First-principles data

Task: estimate the DFT-r2SCAN result for GaNi<sub>4</sub>Sc<sub>5</sub> (P4/mmm, no. 123).
Answer: reflectance (450 nm) 39 %, reflectance (550 nm) 40 %, reflectance (633 nm) 39 % and reflectance (650 nm) 39 %

Task: estimate the DFT-r2SCAN result for Tl<sub>3</sub>Ho<sub>5</sub> (I4/mcm, no. 140).
Answer: reflectance (450 nm) 31 %, reflectance (550 nm) 44 %, reflectance (633 nm) 55 % and reflectance (650 nm) 56 %

Q: What does DFT-r2SCAN give for Y3Cu2Sn4 (C2/m)?
A: The reflectance (450 nm) is 46 %, the reflectance (550 nm) is 49 %, the reflectance (633 nm) is 50 % and the reflectance (650 nm) is 51 %.

Q: What does DFT-r2SCAN give for Sn<sub>2</sub>Ti<sub>4</sub>CO (P-3m1, no. 164)?
A: The reflectance (450 nm) is 48 %, the reflectance (550 nm) is 50 %, the reflectance (633 nm) is 52 % and the reflectance (650 nm) is 54 %.

Task: estimate the DFT-r2SCAN result for Pt<sub>7</sub>RhLa<sub>2</sub>Ge (Amm2, no. 38).
Answer: reflectance (450 nm) 54 %, reflectance (550 nm) 59 %, reflectance (633 nm) 63 % and reflectance (650 nm) 63 %

Task: estimate the DFT-r2SCAN result for Y2Cu4GaAl3 (P-4m2).
Answer: reflectance (450 nm) 43 %, reflectance (550 nm) 38 %, reflectance (633 nm) 68 % and reflectance (650 nm) 70 %

Task: estimate the DFT-r2SCAN result for PtNiV (Imm2, no. 44).
Answer: reflectance (450 nm) 70 %, reflectance (550 nm) 64 %, reflectance (633 nm) 62 % and reflectance (650 nm) 62 %

Q: What does DFT-r2SCAN give for ZrRh5In2 (I4/mmm)?
A: The reflectance (450 nm) is 55 %, the reflectance (550 nm) is 64 %, the reflectance (633 nm) is 63 % and the reflectance (650 nm) is 63 %.